Computed values

Task: estimate the r²SCAN+rVV10 result for PdCsCl3 (Ibam).
Answer: calculated electronic band gap 1.7 eV

Task: estimate the DFT-HSE06 result for AlMn2SbO6 (R3).
Answer: calculated electronic band gap 3.2 eV

Q: What does r²SCAN+rVV10 give for AgTe3I (Pmna)?
A: The E_form is -0.1 eV atom⁻¹.

Task: estimate the r²SCAN+rVV10 result for NbCs2Br6 (I4/mmm).
Answer: volume per atom 34 A^3/atom